When an O atom (neighbours Ga at 1.87 Å (which has 4 O), Zn at 1.90 Å (3 O), Zn at 1.99 Å (4 O), In at 2.36 Å (5 O); 2.94 Å from the defect) at an O vacancy (charge +2; the missing O was bonded to 1 Ga and 2 Zn; nearest metals Zn at 2.6 Å, Zn at 2.8 Å, Zn at 2.9 Å, Ga at 2.9 Å and Ga at 3.5 Å) in a-InGaZnO4 is calculated with LAK with a full core hole on r2SCAN geometries (remark: such values missed their lab check; a learned potential made the glass), the E_onset(with defect) − E_onset(without defect) for the same atom's O K-edge absorption is 0.08 eV and the O K-edge XANES centroid shift (same atom, with defect minus without) is -0.01 eV.